Formula, Space group, Case, Functional, Average DOS within approximately ±0.2 eV of the Fermi level [states/eV per atom], Strain-induced change in total energy [meV per atom], ⟨σ∥⟩ (tension positive) [GPa]
ordered Sn0.3Ge0.4Si0.3, "Cm, #8", "(001) biaxial strain, ε = -1%", DFT (LDA), 0.057, 2.164, -1.375